Task: estimate the r2SCAN meta-GGA result for orthorhombic TaGe (Cmcm) (on the lattice of HfGe).
Answer: density of states within about 0.2 eV of the Fermi level 0.613 states/eV per atom, Drude plasma energy (mean over directions) 5.285 eV and resistivity times mean free path, ρλ (mean over directions) 10.57 10⁻¹⁶ Ω m²

Task: estimate the PET-OMat-S (machine-learned potential) result for tetragonal AuKC2 (P4/mmm).
Answer: volume 25 Å³ per atom

Q: What does TM give for t-NbLaO4?
A: The energy of formation is -3.3 eV per atom.

Q: What does HISS give for trigonal Ga6PAs4Sb (P3m1)?
A: The calculated smallest direct gap is 0.746 eV.

Task: estimate the HSE06 hybrid DFT result for Al4NP3 (Amm2) (at 4 GPa).
Answer: calculated smallest direct gap 0.449 eV

Q: What does r2SCAN meta-GGA give for hexagonal Sr2Ge3Al (P-6m2)?
A: The Drude plasma energy (mean over directions) is 4.322 eV, the Drude plasma energy (in the basal plane) is 4.902 eV, the Drude plasma energy (along c) is 2.823 eV, the resistivity times mean free path, ρλ (mean over directions) is 19.59 10⁻¹⁶ Ω m², the resistivity times mean free path, ρλ (in the basal plane) is 15.71 10⁻¹⁶ Ω m² and the resistivity times mean free path, ρλ (along c) is 38.71 10⁻¹⁶ Ω m².

Task: estimate the r2SCAN meta-GGA result for orthorhombic ordered BaSe0.25Te0.75 (Cmmm) (-1.6% biaxial strain in the (001) plane).
Answer: lattice constant a 9.694 Å, lattice constant b 13.70 Å, lattice constant c 4.979 Å, density 5.078 g/cm³, mean distance to the nearest neighbour 3.403 Å and shortest distance from Te to its first shell of neighbours 3.426 Å

Q: What does HSE06 hybrid DFT give for tetragonal AlCu6Ta (P4/mmm) (on the lattice of TaPd6Al)?
A: The density of states within about 0.2 eV of the Fermi level is 0.454 states/eV per atom.

Task: estimate the DFT-LDA result for Al2CO (R-3m).
Answer: hole mass (harmonic mean over directions) 0.686 m_e and energy relative to the P-4m2 structure -58.53 meV/atom

Q: What does GGA-PBEsol give for tetragonal Rh2MoTi3 (P4/mmm) (on the lattice of Ti3MoCu2)?
A: The resistivity from phonons at 300 K (in the basal plane) is 19.72 μΩ cm, the resistivity from phonons at 300 K (along c) is 30.77 μΩ cm, the electron-phonon coupling constant λ is 0.401 and the electrons' mean free path at 300 K is 5.914 nm.

Task: estimate the r2SCAN meta-GGA result for triclinic Bi5SbWO12 (P1) (+1.5% biaxial strain in the (010) plane).
Answer: static permittivity 39

Q: What does HSE06 hybrid DFT give for C15 Cr2Nb (+2.4% uniaxial strain along [110]) (remark: doubtful: this method may have relaxed the cell to another structure than the given one)?
A: The lowest optical phonon at the zone centre (negative if imaginary) is 187.6 cm⁻¹.

Task: estimate the GGA-PBEsol result for cubic HgAlSc2 (Fm-3m) (remark: without LO-TO splitting).
Answer: top optical phonon 259 cm⁻¹

Q: What does PBEsol0 give for orthorhombic ZnHg2SeTe2 (Imm2) (at 4.5 GPa)?
A: The calculated smallest direct gap is 1.088 eV.

Q: What does r2SCAN meta-GGA give for InAl2N3 (P3m1) (+3% uniaxial strain along [0001], other dimensions held)?
A: The mean distance to the nearest neighbour is 1.947 Å, the shortest distance from Al to its first shell of neighbours is 1.887 Å and the longest distance from Al to its first shell of neighbours is 1.970 Å.

Experiment gives unstrained Y2BaO4 (orthorhombic, Pnma) a thermal conductivity of 3.1 W/(m K) (298 K).
Task: estimate the PET-OMAD-S (machine-learned potential) result for cubic Y2BaO4 (Fd-3m) (+1.5% biaxial strain in the (110) plane).
Answer: mean lattice thermal conductivity at 300 K 6.310 W/(m K) and mean lattice thermal conductivity at 300 K with a single isotope of each element 6.322 W/(m K)

Q: What does r²SCAN0 give for orthorhombic ordered AlAs0.25P0.75 (Amm2)?
A: The calculated band gap is 2.9 eV.

Task: estimate the SevenNet-l3i5 (machine-learned potential) result for ScZnIn (F-43m).
Answer: bulk modulus 61 GPa

Q: What does DFT-LDA give for orthorhombic CdZr4Sc (Cmmm) (on the lattice of ScZr4In) (remark: doubtful: the average over energy may be far from the value at the Fermi level itself, and can even change the other way)?
A: The density of states within about 0.2 eV of the Fermi level is 1.284 states/eV per atom.

Q: What does r2SCAN meta-GGA give for monoclinic Al3Rh (C2/c)?
A: The electron-phonon coupling constant λ is 0.469 and the electrons' mean free path at 300 K is 6.571 nm.

Task: estimate the PET-MAD-S 1.6 (machine-learned potential) result for tetragonal ZnLuAsO (P4/nmm).
Answer: volume 17 Å³ per atom

Task: estimate the HSE06+D3(BJ) result for monoclinic PS2 (C2).
Answer: calculated band gap 2.7 eV

Task: estimate the PET-OMat-S (machine-learned potential) result for cubic Al4Ni3Rh (Im-3m) (remark: without LO-TO splitting).
Answer: top optical phonon 367 cm⁻¹

Task: estimate the AM05 result for orthorhombic W3Nb (Immm) (at 8 GPa).
Answer: density of states within about 0.2 eV of the Fermi level 0.378 states/eV per atom and mean Fermi velocity 8.125 10⁵ m/s